Relaxed structures from a DFT study of gaseous PtCpMe3; name: (cyclopentadienyl)trimethylplatinum

They can include metastable forms and fragments. An ion may have rearranged or come apart. Learned potentials proposed many of the starting structures.

The neutral form of PtCpMe3 (8 C, 14 H and 1 Pt atoms, singlet), relaxed in ωB97X-D3(BJ):
23
pbc="F F F"
Pt 0.093 -0.048 -0.049
C -1.203 0.26 1.859
C -2.026 -0.331 0.865
C -2.133 0.603 -0.227
C -1.374 1.752 0.11
C -0.777 1.545 1.395
H -0.919 -0.201 2.805
H -2.509 -1.305 0.926
H -2.711 0.459 -1.138
H -1.246 2.636 -0.515
H -0.162 2.257 1.943
C 1.492 0.862 -1.234
H 2.283 0.169 -1.553
H 1.956 1.69 -0.676
H 0.999 1.265 -2.133
C 0.172 -1.582 -1.406
H -0.341 -2.464 -0.993
H -0.336 -1.272 -2.333
H 1.205 -1.865 -1.653
C 1.669 -0.978 0.866
H 2.465 -1.249 0.158
H 2.093 -0.306 1.628
H 1.309 -1.897 1.356

The cation of PtCpMe3 (8 C, 14 H and 1 Pt atoms, charge +1, doublet), relaxed in ωB97X-D3(BJ):
23
pbc="F F F"
Pt 0.072 -0.228 0.017
C -0.803 1.665 1.008
C -1.015 0.612 1.915
C -1.918 -0.325 1.296
C -2.244 0.159 -0.019
C -1.571 1.38 -0.204
H -0.192 2.552 1.178
H -0.593 0.525 2.916
H -2.284 -1.25 1.745
H -2.908 -0.328 -0.733
H -1.624 2.02 -1.086
C 1.378 0.903 -1.145
H 2.229 0.302 -1.474
H 1.718 1.732 -0.512
H 0.806 1.262 -2.009
C 0.234 -1.54 -1.534
H -0.2 -2.468 -1.122
H -0.366 -1.2 -2.389
H 1.27 -1.719 -1.845
C 1.793 -0.908 0.867
H 2.535 -1.243 0.133
H 2.227 -0.139 1.521
H 1.456 -1.764 1.478

The anion of PtCpMe3 (8 C, 14 H and 1 Pt atoms, charge -1, doublet), relaxed in ωB97X-D3(BJ):
23
pbc="F F F"
Pt 0.031 -0.912 -0.189
C -1.92 1.23 0.564
C -1.5 2.491 0.172
C -0.166 2.702 0.672
C 0.224 1.567 1.364
C -0.836 0.579 1.277
H -2.893 0.777 0.353
H -2.061 3.19 -0.457
H 0.451 3.587 0.486
H 1.184 1.413 1.864
H -1.03 -0.138 2.085
C 0.2 0.341 -1.822
H 1.052 0.078 -2.469
H 0.257 1.389 -1.491
H -0.739 0.185 -2.389
C 0.665 -2.44 -1.42
H 0.496 -3.429 -0.951
H 0.144 -2.434 -2.396
H 1.75 -2.354 -1.624
C 1.06 -1.818 1.371
H 1.917 -2.422 1.031
H 1.395 -1.084 2.123
H 0.32 -2.496 1.844

The neutral form of PtCpMe2 (7 C, 11 H and 1 Pt atoms, doublet), relaxed in ωB97X-D3(BJ):
19
pbc="F F F"
Pt 0.025 -0.304 0.063
C 1.051 1.733 -0.232
C 0.368 1.421 -1.438
C -1.031 1.374 -1.15
C -1.209 1.639 0.246
C 0.072 1.867 0.813
H 2.128 1.845 -0.114
H 0.827 1.257 -2.412
H -1.823 1.146 -1.862
H -2.161 1.67 0.774
H 0.282 2.101 1.856
C -0.725 -1.608 1.45
H -1.443 -1.099 2.112
H 0.087 -2.025 2.067
H -1.233 -2.452 0.957
C 1.056 -1.909 -0.675
H 1.61 -2.431 0.12
H 0.351 -2.633 -1.118
H 1.767 -1.591 -1.454

The cation of PtCpMe2 (7 C, 11 H and 1 Pt atoms, charge +1, singlet), relaxed in ωB97X-D3(BJ):
19
pbc="F F F"
Pt 0.218 -0.256 0.198
C 0.355 1.374 -1.385
C -0.978 1.032 -0.874
C -1.096 1.581 0.482
C 0.172 2.003 0.849
C 1.073 1.873 -0.311
H 0.725 1.161 -2.388
H -1.803 0.635 -1.471
H -1.989 1.549 1.106
H 0.47 2.372 1.831
H 2.133 2.131 -0.308
C -0.759 -1.612 1.346
H -1.57 -1.131 1.909
H 0.027 -1.945 2.053
H -1.134 -2.488 0.803
C 0.916 -1.853 -0.842
H 1.698 -2.273 -0.18
H 0.167 -2.631 -1.033
H 1.375 -1.522 -1.783

The anion of PtCpMe2 (7 C, 11 H and 1 Pt atoms, charge -1, singlet), relaxed in ωB97X-D3(BJ):
19
pbc="F F F"
Pt -0.171 -0.527 -0.061
C 0.204 2.224 0.744
C 0.994 2.099 -0.394
C 0.212 1.464 -1.425
C -1.119 1.309 -0.926
C -1.097 1.671 0.458
H 0.534 2.588 1.72
H 2.056 2.348 -0.47
H 0.524 1.309 -2.46
H -1.997 1.015 -1.504
H -1.965 1.703 1.12
C -0.598 -1.815 1.458
H -1.367 -1.387 2.13
H 0.3 -2.026 2.072
H -0.978 -2.787 1.09
C 0.952 -2.068 -0.776
H 1.644 -2.482 -0.016
H 0.312 -2.903 -1.123
H 1.562 -1.736 -1.638
